Computed values

| Compound | Symmetry | Case | Functional | Remark | Result |
|---|---|---|---|---|---|
| Cu2CdSiSeS3 | Pmn2_1 | random-alloy phase | r²SCAN | - | formation enthalpy -0.59 eV/atom |
| InSiTe3 | P-31m | (0001) facet, terminated by 3 Te, with Si beneath, from the bulk band edges | r2SCAN+rVV10 | - | E_vac − E_CBM 4.71 eV |
| α-gallium oxide | R-3c | N-for-O substitution (NO) | HSE | - | FWHM at 300 K of the luminescence from electron capture by a centre of charge 0 0.73 eV |
| Y14ScIn | P4/mmm | (100) facet, terminated by Y2.5In0.5 (out of Y3In), with 4 Y beneath and, on the other side, terminated by Y0.5In0.5 (out of Y3In), with 4 Y beneath | r²SCAN | - | mean specific surface energy 1.06 J/m²; isotropic part of the mean tensile surface stress 0.7 N/m |
| chalcopyrite BeGeP2 | - | beryllium–germanium anti-site defect pair, charge: 0 | r²SCAN | - | antisite pair formation energy (nearby sites) 1.00 eV |
| MoFe2P12 | Pbcn | H interstitial defect (H_i) | DD-RSH-CAM | - | trap level E_t − E_v (+1/0) 0.52 eV; trap depth E_c − E_t (+1/0) 0.01 eV |
| Sr2PO3N | Pnma | C-for-N substitution (CN) | HSE | - | trap level E_t − E_v (+1/0) 1.41 eV; trap depth E_c − E_t (+1/0) 3.84 eV; trap level E_t − E_v (0/-1) 2.18 eV; trap depth E_c − E_t (0/-1) 3.07 eV |
| TmAgP2Se6 | P-31c | - | HSE | 4f levels left out | calculated E_g (1L) 2.67 eV |
| wurtzite AlN | P63mc | C on N's site next to Ti on Al's site | PBE0 | C_N–Ti_Al(+4) may not be converged | pairing energy (positive if bound) for (C_N–Ti_Al) (q = +4) from C_N (q = +3) + Ti_Al (q = +1) -0.82 eV |
| AuSb2S2 | P2_1/m | - | r2SCAN+rVV10 | - | calculated bandgap 0.00 eV |
| ordered HfCoIrGa0.5Al0.5 | P-4m2 | (001) facet, HfGa-terminated, with CoIr beneath and, on the other side, CoIr-terminated, with HfAl beneath | r²SCAN | - | mean specific surface energy 2.56 J/m²; isotropic part of the mean tensile surface stress 3.6 N/m |
| Ba3InSe4Br | I4/mcm | Br monovacancy (VBr) | r2SCAN+rVV10 with HSE06 band edges | - | trap level E_t − E_v (+1/-1) 1.95 eV; trap depth E_c − E_t (+1/-1) 1.20 eV |